Q: What does GGA-PBEsol give for Mn2Sn2Y (#69)?
A: The DOS within ~0.4 eV of EF is 0.736 states/eV per atom, the DOS spin polarization near EF is -15.19 %, the max. Γ phonon freq. (computed cell) is 251.9 cm^-1 and the highest spin moment of any atom is 2.478 μB.

Q: What does GGA-PBEsol give for FeRu2Ta (#123)?
A: The DOS within ~0.4 eV of EF is 1.080 states/eV per atom, the DOS spin polarization near EF is -25.23 %, the max. Γ phonon freq. (computed cell) is 241.5 cm^-1 and the highest spin moment of any atom is 1.795 μB.

Task: estimate the MS-B86bl result for BPd2 (#140).
Answer: DOS within ~0.4 eV of EF 0.376 states/eV per atom

Task: estimate the GGA-PBEsol result for CGePb2 (#156).
Answer: DOS within ~0.4 eV of EF 0.367 states/eV per atom, GH 18.75 GPa, E_VRH 50.61 GPa, C11 79.39 GPa, C12 39.43 GPa and C13 44.10 GPa

Q: What does GGA-PBEsol give for Al2Co6Hf3In (#71)?
A: The DOS within ~0.4 eV of EF is 0.563 states/eV per atom, the DOS spin polarization near EF is 29.40 %, the GH is 91.89 GPa, the E_VRH is 236.0 GPa, the max. Γ phonon freq. (computed cell) is 308.9 cm^-1 and the highest spin moment of any atom is 0.590 μB.

Q: What does vdW-DF-cx give for IrSi2 (#58)?
A: The DOS within ~0.4 eV of EF is 0.339 states/eV per atom.

Task: estimate the OFR2 result for V5Zn (#65).
Answer: DOS within ~0.4 eV of EF 1.112 states/eV per atom

Q: What does HSE give for Ag4Cu4Ge (#139)?
A: The DOS within ~0.4 eV of EF is 0.224 states/eV per atom and the energy relative to the composition-weighted average of Cu8Ge and Ag8Ge in their I4/mmm forms is 88.81 meV/atom.